| Crystal | Symmetry | Case | Theory | V/N [A^3/atom] |
|---|---|---|---|---|
| intermetallic SrAg2Zn | No. 160 | - | MACE-MPA-0 (machine-learned potential) | 25.0 |
| ScLaGe2O7 | No. 5 | - | SevenNet-0+D3(BJ) (machine-learned potential) | 13.8 |
| hafnium titanium selenide (Hf2TiSe6) | No. 148 | -1.5% equibiaxial strain in (0001) | r2SCAN+D3(BJ) | 23.6 |
| intermetallic Ta2Mo | No. 129 | - | PET-OMat-S (machine-learned potential) | 17.3 |